Simulation summary

At the harmonic transition-state theory on RPBE//rev-vdW-DF2 level, Mo(OH)Cl4* → MoOCl4* + H* on the Si-terminated (10-11) surface of hexagonal MoSi2 (remark: the surface itself rearranges) shows a log10(k1/s⁻¹), forward step, T = 200 °C of 5.5, a log10(k1/s⁻¹), forward step, T = 300 °C of 6.8, a log10(k1/s⁻¹), forward step, T = 400 °C of 7.8 and a log₁₀(k_−1/s⁻¹), reverse step, per site with θ = 1 for each reacting adsorbate, T = 300 °C of 2.0.
At the harmonic transition-state theory on optB88-vdW//rev-vdW-DF2 level, Hf(NH3)* → Hf(NH2)* + H* on Hf/N-terminated HfN(100) (remark: the same calculation in rev-vdW-DF2 missed its lab check on barriers; the program warned about an electronic state; the barrier may be too low, as DFT didn't follow the whole path) shows a log10(k1/s⁻¹), forward step, T = 200 °C of 10.5, a log10(k1/s⁻¹), forward step, T = 300 °C of 10.8, a log10(k1/s⁻¹), forward step, T = 400 °C of 11.0 and a log₁₀(k_−1/s⁻¹), reverse step, per site with θ = 1 for each reacting adsorbate, T = 300 °C of -2.9.
At the harmonic transition-state theory on r2SCAN+rVV10//rev-vdW-DF2 level, SiClCH2CHCH2(ads) → CH2CHCH2(ads) + SiCl(ads) on PtSi(011) with Si termination, axes b < a < c (remark: the same calculation in rev-vdW-DF2 missed its lab check on barriers; the barrier may be far too high, as the path may not begin at the reactant's lowest pose) shows a log10(k1/s⁻¹), forward step, T = 200 °C of 5.5, a log10(k1/s⁻¹), forward step, T = 300 °C of 7.1, a log10(k1/s⁻¹), forward step, T = 400 °C of 8.1 and a log₁₀(k_−1/s⁻¹), reverse step, per site with θ = 1 for each reacting adsorbate, T = 300 °C of 8.9.
According to harmonic transition-state theory on optB88-vdW//rev-vdW-DF2, the reaction MoO2(NH3)Cl2* → MoO2(NH2)Cl2* + H* on Mo/N-terminated β-Mo2N(001) (remark: the same calculation in rev-vdW-DF2 missed its lab check on barriers; only an estimate, as no saddle converged) has a log10(k1/s⁻¹), forward step, T = 200 °C of -7.3, a log10(k1/s⁻¹), forward step, T = 300 °C of -3.8, a log10(k1/s⁻¹), forward step, T = 400 °C of -1.3 and a log₁₀(k_−1/s⁻¹), reverse step, per site with θ = 1 for each reacting adsorbate, T = 300 °C of -2.0.
According to harmonic transition-state theory on optB88-vdW//rev-vdW-DF2, CCHCHCHCO(ads) → CCHCHCHC(ads) + O(ads) on the Ni(111) surface (remark: the same calculation in rev-vdW-DF2 missed its lab check on barriers) has a log10(k1/s⁻¹), forward step, T = 200 °C of 5.5, a log10(k1/s⁻¹), forward step, T = 300 °C of 6.9, a log10(k1/s⁻¹), forward step, T = 400 °C of 7.9 and a log₁₀(k_−1/s⁻¹), reverse step, per site with θ = 1 for each reacting adsorbate, T = 300 °C of 0.3.
At the harmonic transition-state theory on r2SCAN+rVV10//rev-vdW-DF2 level, the reaction Ni(dmap)* → Ni(CH3N(CH3)CH2C(CH3)O)* + H* on Ni-terminated δ-Ni2Si(100) (axes b < a < c) (dmap: 1-dimethylamino-2-propoxide) (remark: the same calculation in rev-vdW-DF2 missed its lab check on barriers) shows a log10(k1/s⁻¹), forward step, T = 200 °C of 6.8, a log10(k1/s⁻¹), forward step, T = 300 °C of 8.1, a log10(k1/s⁻¹), forward step, T = 400 °C of 8.9 and a log₁₀(k_−1/s⁻¹), reverse step, per site with θ = 1 for each reacting adsorbate, T = 300 °C of 8.5.
At the harmonic transition-state theory on r2SCAN+rVV10//rev-vdW-DF2 level, MoO3(ads) → MoO2(ads) + O(ads) on the Mo(110) surface (remark: the same calculation in rev-vdW-DF2 missed its lab check on barriers) shows a log10(k1/s⁻¹), forward step, T = 200 °C of 10.5, a log10(k1/s⁻¹), forward step, T = 300 °C of 10.8, a log10(k1/s⁻¹), forward step, T = 400 °C of 11.1, a log₁₀(k_−1/s⁻¹), reverse step, per site with θ = 1 for each reacting adsorbate, T = 300 °C of 3.3 and a log10 of the fraction of gas-phase collisions with the surface that lead to reaction at 300 °C of 0.0.
At the harmonic transition-state theory on optB88-vdW//rev-vdW-DF2 level, the reaction Al(Cp)* → Al* + (Cp)* on Al-terminated θ-CuAl2(001) (remark: the same calculation in rev-vdW-DF2 missed its lab check on barriers; no saddle was found on the path) shows a log10(k1/s⁻¹), forward step, T = 200 °C of 6.3, a log10(k1/s⁻¹), forward step, T = 300 °C of 7.4, a log10(k1/s⁻¹), forward step, T = 400 °C of 8.1, a log₁₀(k_−1/s⁻¹), reverse step, per site with θ = 1 for each reacting adsorbate, T = 300 °C of 4.2 and a log10 of the fraction of gas-phase collisions with the surface that lead to reaction at 300 °C of 0.0.